Simulation summary

Formula & Space group & System & Method & Remark & Result \\
\hline
ordered Ga₀.₂Al₀.₈Sb & R3m & silicon atom occupying an antimony lattice site (site 3 of 5), 1 in every 20 substituted & DFT (PBEsol) & - & a-axis lattice constant 4.331 Å; lattice parameter c 53.24 Å; average distance from the dopant site to its 4 nearest neighbors 2.458 Å; ΔV/V (per-atom volumes) -1.276 % \\
HfTaC₂ & R3̄m & neutral hafnium-on-tantalum antisite defect, 28-atom cell, chemical potentials of the pure elements & DFT-LDA & - & formation enthalpy -0.7 eV \\
GaAl₂Sb₃ & P3m1 & - & r2SCAN meta-GGA & - & a-axis lattice constant 4.362 Å; lattice parameter c 10.68 Å; density ρ 4.614 g/cm^3; mean distance to the closest neighbouring atom 2.667 Å; shortest interatomic distance 2.659 Å \\
PdNiSi₂ & Pmm2 & carbon atom occupying a silicon lattice site (next to 2 Ni, 4 Pd and 4 Si), 25% C doping & r2SCAN meta-GGA & - & near-Fermi-level density of states (DOS, window half-width ≈ 0.4 eV) 0.307 states/eV per atom \\
ordered Si₀.₅Ge₀.₅ & Iba2 & neutral silicon-site vacancy, 32-atom supercell, Si-rich conditions & DFT-LDA & doubtful: it includes the strain energy of another functional's geometry & formation enthalpy 1.3 eV \\
MoP2 & Cmc21 & (010) surface, 11.2 Å film & revPBE & - & near-Fermi-level density of states (DOS, window half-width ≈ 0.2 eV) 0.253 states/eV per atom \\
MgZnSn₂O₆ & R3 & neutral tin-site vacancy (site 1 of 2), 40-atom cell, chemical potentials of the pure elements & DFT (PBEsol) & - & formation enthalpy 10.2 eV \\
IrNi₂CuPtAl₅ & Cm & - & MACE-MPA-0 (machine-learned potential) & - & B_0 140 GPa \\
Ta2WMo2 & Fmmm & - & PET-OMAD-S (machine-learned potential) & without LO-TO splitting & maximum zone-center phonon frequency (no LO-TO splitting) 224 cm⁻¹ \\
Pb₂O₃(010) surface & Cmcm & 11.1 Å thick film & vdW-DF2 & doubtful: it includes the strain energy of another functional's geometry & γ_surf 0.7 J/m2 \\
ordered Sc₀.₅Al₀.₅N & P4/mmm & - & PET-OMAD-S (machine-learned potential) & - & max. Γ phonon freq. (computed cell) 625.0 cm⁻¹; formation energy referenced to the Fm3̄m phases of ScN and AlN 186.7 meV per atom \\
TiSiO₄ & C2 & - & r²SCANh & - & calculated largest gap near E_F 5.338 eV; calculated occupied-unoccupied gap 5.338 eV \\
ordered Sc₀.₅In₀.₅N(100) surface & C2/m & 4.8 Å thick film & DFT (PBE) & doubtful: it includes the strain energy of another functional's geometry & γ_surf 2.1 J/m2 \\
ThCN & C2/m & barium atom occupying a thorium lattice site, 1 in every 8 substituted & HSE06 hybrid DFT & - & calculated occupied-unoccupied gap 0.000 eV \\
diamond cubic Si(110) surface & Fd3̄m & film thickness: 3.8 Å, termination: H & rev-vdW-DF2 & - & ionization energy 5.3 eV \\
NbMoS₄ & Cm & free-standing 2D crystal, N = 3 layers & PBE+D3(BJ) & - & cleavage energy E_cl 0.7 J/m2 \\